{"formula": "tetragonal HgThN", "sg": "P4/nmm, No. 129", "case": "neutral V_N defect", "xc": "r2SCAN meta-GGA", "change of the net moment by a vacancy [μB]": 0.00}
{"formula": "hexagonal DyPt₂In", "sg": "P6₃/mmc, No. 194", "case": "neutral V_Dy defect", "xc": "r2SCAN meta-GGA", "remark": "4f moments left out", "change of the net moment by a vacancy [μB]": 0.00}
{"formula": "orthorhombic Sc₆Rh₂Al", "sg": "Immm, No. 71", "case": "neutral V_Sc defect", "xc": "r2SCAN meta-GGA", "change of the net moment by a vacancy [μB]": 0.00}
{"formula": "orthorhombic YCoAl₂", "sg": "Cmcm, No. 63", "case": "neutral V_Co defect", "xc": "r2SCAN meta-GGA", "change of the net moment by a vacancy [μB]": 0.00}